ωB97X-D3(BJ) predicts that the TS of the oxidative addition RhCl(PF3)(g) + CH3OH(g) → RhH(CH3O)Cl(PF3)(g) (reaction path with spin multiplicity 3) has a magnitude of the imaginary frequency of 1191 cm-1, a total Hirshfeld charge on the first reactant's atoms of 0.06 e and a net spin population on the first reactant's atoms of 1.62.
B3LYP-D4/C-PCM gives the third transition state for In–As bond cleavage in In(OH)2(H2O)-AsH2 (InAs cluster model) by HF in water (3 further explicit waters, etchant at 1 mol/L, a path on which the metal first binds the new group; at this point: In-As breaks) a magnitude of the imaginary frequency of 40 cm-1.
ωB97X-D3(BJ) gives the transition state of the gas-phase oxidative addition Mo(EtCp)2 + H2 → MoH2(EtCp)2 (reaction path with spin multiplicity 3) a magnitude of the imaginary frequency of 668 cm-1, a total Hirshfeld charge on the first reactant's atoms of 0.15 e and a net spin population on the first reactant's atoms of 1.95.
ωB97X-D3(BJ) gives the transition state of the gas-phase protolysis SiH2ClNH2 + NH3 → SiH2(NH2)2 + HCl (singlet path) a magnitude of the imaginary frequency of 81 cm-1 and a total Hirshfeld charge on the first reactant's atoms of -0.31 e.
ωB97X-D3(BJ) predicts that the gas-phase ligand-exchange TS for Si(CH2CH3)2(CH3)2 + Zn(C2H5)2 → Si(CH2CH3)3(CH3) + Zn(C2H5)(CH3) (S = 0 pathway) has a magnitude of the imaginary frequency of 255 cm-1, a Si-Zn distance (additional bond between the two reactants) of 2.48 Å, a Si-Zn Mayer bond order (additional bond between the two reactants) of 0.29 and a total Hirshfeld charge on the first reactant's atoms of -0.05 e.
ωB97X-D3(BJ) predicts that the gas-phase insertion transition state [Nb(CH3)3Cl2···SiCl2]‡ leading to Nb(SiCl2CH3)(CH3)2Cl2 (S = 0 pathway) has a magnitude of the imaginary frequency of 50 cm-1 and a total Hirshfeld charge on the first reactant's atoms of 0.01 e.
ωB97X-D3(BJ) gives the transition state of the gas-phase silylation MoO2I2 + SiHCl3 → MoO2(SiCl3)I + HI (singlet path) a magnitude of the imaginary frequency of 330 cm-1, a Mo-H distance (additional bond between the two reactants) of 2.11 Å, a Mo-H Mayer bond order (additional bond between the two reactants) of 0.16 and a total Hirshfeld charge on the first reactant's atoms of 0.01 e.
ωB97X-D3(BJ) predicts that the transition state of the gas-phase abstraction Rh(EtCp)(CO)2 + OH → Rh(cyclo[C(CHCH3)CHCHCHCH])(CO)2 + H2O (doublet pathway) has a magnitude of the imaginary frequency of 1694 cm-1, a Rh-O distance (additional bond between the two reactants) of 2.45 Å, a Rh-O Mayer bond order (additional bond between the two reactants) of 0.31, a total Hirshfeld charge on the first reactant's atoms of 0.24 e and a net spin population on the first reactant's atoms of 0.77.
B3LYP-D4/C-PCM gives the second transition state in the aqueous acid hydrolysis of the Al-Sb bond of Al(OH)2(H2O)-SbH2 (a cluster model of AlSb) by H3O⁺ (3 further explicit waters, etchant at 1 mol/L, hydrolysis; at this point: H transfer) a magnitude of the imaginary frequency of 1279 cm-1.
B3LYP-D4/C-PCM predicts that the first transition state in the aqueous cleavage of the Hf-O bond of Hf(OH)3-OZr(OH)3 (a cluster model of doped or mixed HfO2) by H3PO4 (3 further explicit waters, etchant at 1 mol/L, a path on which the metal first binds the new group; at this point: Hf-O forms) has a magnitude of the imaginary frequency of 74 cm-1.
B3LYP-D4/C-PCM predicts that the second transition state in the aqueous cleavage of the Zr-N bond of ZrF3-NHZr(OH)3 (a cluster model of the oxidised surface of a nitride of Zr) by F⁻ (3 further explicit waters, etchant at 1 mol/L, a path on which the metal first binds the new group; at this point: Zr-N breaks) has a magnitude of the imaginary frequency of 78 cm-1.
B3LYP-D4/C-PCM predicts that the first saddle point on the reaction path for Hf–O bond rupture by HBr in water-solvated Hf(OH)3-OHf(OH)3 (cluster model for HfO2) (3 further explicit waters, etchant at 1 mol/L, its parts already together, a path on which the metal first binds the new group; at this point: Hf-Br forms) has a magnitude of the imaginary frequency of 46 cm-1.
ωB97X-D3(BJ) gives the transition state of the gas-phase oxidative addition Pt(acac)2 + CH4 → PtH(acac)2(CH3) (singlet path, step 1 of 2; acac: acetylacetonate) a magnitude of the imaginary frequency of 146 cm-1 and a total Hirshfeld charge on the first reactant's atoms of -0.06 e.
ωB97X-D3(BJ) gives the transition state of the gas-phase reaction Al(CH3CH(CH3)O)(CH3)2 + Si(NH2)(OSiH3)3 → Al(CH3CH(CH3)O)(CH3)(NH2) + Si(CH3)(OSiH3)3 (singlet path; second reactant: a molecular model of an amino group on oxide; surface modeled: silicon oxynitride) a magnitude of the imaginary frequency of 60 cm-1, a Al-Si distance (additional bond between the two reactants) of 2.65 Å, a Al-Si Mayer bond order (additional bond between the two reactants) of 0.20 and a total Hirshfeld charge on the first reactant's atoms of 0.19 e.
ωB97X-D3(BJ) gives the transition state of the gas-phase reaction MoH2Cp2 + Si(NH2)(OSiH3)3 → MoH2(NH2)Cp + Si(OSiH3)3(cyclo[CHCHCHCHCH]) (singlet path; second reactant: a molecular model of an amino group on oxide; surface modeled: silicon oxynitride) (remark: another of the model's groups binds in the highest saddle, which may lie too low) a magnitude of the imaginary frequency of 74 cm-1, a Mo-O distance (additional bond between the two reactants) of 2.25 Å, a Mo-O Mayer bond order (additional bond between the two reactants) of 0.32 and a total Hirshfeld charge on the first reactant's atoms of 0.17 e.
ωB97X-D3(BJ) predicts that the transition state of the gas-phase ligand exchange SnCl4 + BBr3 → SnBrCl3 + BBr2Cl (singlet path) has a magnitude of the imaginary frequency of 22 cm-1 and a total Hirshfeld charge on the first reactant's atoms of 0.10 e.